According to r²SCAN, tetragonal Ta<sub>2</sub>AgO<sub>6</sub> [P4/mmm] has an interband imaginary permittivity ε″ at 3 eV of 0.14 and an interband imaginary permittivity ε″ at 5 eV of 4.8.